Computed values

Crystal, Space group, Method, Result
Ag2ZnPbTe4, I-4, r2SCAN+SOC, electronic DOS in a window of about ±0.2 eV centered on the Fermi energy 0.137 states/eV per atom
MgIrSb, "F-43m, No. 216", DFT-HSE06, electronic DOS in a window of about ±0.2 eV centered on the Fermi energy 0.474 states/eV per atom; avg. Fermi velocity vF 8.686 10⁵ m/s
ordered Mg3In0.5Al0.5, "P4/mmm, No. 123", DFT-HSE06, calculated bandgap 0.00 eV
Cs2Y2MgCdSe6, "Amm2, No. 38", PET-MAD-S 1.6 (machine-learned potential), min. optical phonon freq. at Γ (imag. as negative) 38.81 cm-1
TiCoGe, "P63/mmc, No. 194", DFT (LDA), electronic DOS in a window of about ±0.2 eV centered on the Fermi energy 0.793 states/eV per atom
Ge4Si, R3m, r2SCAN+SOC, ΔHf 0.01 eV per atom
ordered Cs0.5K0.5H, "R3m, No. 160", vdW-DF3-opt2, average volume per atom 25.9 Å³/atom
AgMg2GaSe4, "I-42m, No. 121", PET-OMAD-S (machine-learned potential), compression modulus 51 GPa